DFT results

compound & symmetry & functional & result \\
\hline
Sr5Hf3F22 (strontium hafnium fluoride) & P21212 & r²SCAN & mean net atomic charge of Sr from Bader analysis 1.74 e; mean net atomic charge of Hf from Bader analysis 2.94 e; mean net atomic charge of F from Bader analysis -0.80 e \\
intermetallic Hf5Fe4In & P4/mmm & r²SCAN & bulk modulus K 132 GPa \\